Simulation summary

bare α-Al2O3(0001), recoil ejection of Al from the surface, kick 25° from the outward normal at a random open azimuth to the Al atom, which has 3 Al-O bonds to the surface and is outermost, 1.37 nm² cell at 0 K
functional: DFT (r2SCAN)
mean length of its Al-O bonds to the surface (before the kick): 1.69 Å
Bader effective charge of the struck aluminum atom before momentum transfer: 2.44 e
mean Bader charge on the bonded O neighbors before the kick: -1.64 e